Simulation summary

| compound | symmetry | theory | formation energy [eV per atom] |
|---|---|---|---|
| NbSe₂Br₂ | No. 2 | HSE06+D3 | -0.9 |